First-principles data

Formula, Functional, Remark, ZPE-uncorrected reaction energy (electronic energies only) [eV], Reaction Gibbs energy at 200 °C with all gaseous species at partial pressures of 1 bar [eV], Reaction Gibbs energy at 300 °C with all gaseous species at partial pressures of 1 bar [eV], Reaction Gibbs energy at 400 °C with all gaseous species at partial pressures of 1 bar [eV]
reaction 1/2 [Al(CH3)2Cl]2(g) + 1/4 [CuCl]4(g) → Cu(s) + Al(CH3)Cl2(g) + CH3(g), RPBE//rev-vdW-DF2, "this method missed its lab check, putting depositions too far uphill", 1.24, 0.24, 0.06, -0.12
reaction 3 Hf(N(CH3)2)4(g) + SiCl4(g) → Hf2Si(s) + HfCl4(g) + 12 CH3NCH2(g) + 6 H2(g), r²SCAN+rVV10//rev-vdW-DF2, "this method missed its lab check, putting depositions too far uphill", 16.91, 4.75, 2.64, 0.52
"deposition of one formula unit of solid RuAl from one RuF5(g) and 4/3 Al(CH3)3(g), releasing 1/3 AlF3(g) and 4 CH3F(g)", RPBE//rev-vdW-DF2, "this method missed its lab check, putting depositions too far uphill", -4.57, -5.21, -5.37, -5.52
reaction 5 MoOCl4(g) + 13/3 Si3H8(g) → Mo5Si3(s) + 5 SiCl4(g) + 5 SiO(g) + 52/3 H2(g), RPBE//rev-vdW-DF2, "this method missed its lab check, putting depositions too far uphill", -7.52, -17.49, -19.37, -21.25